DFT results

r2SCAN run on Hf17Pd17Sn16H4 (I-4) finished: density = 10.43 g/cm³, energy above competing phases = 50 meV/atom, cohesive energy = 5.12 eV/atom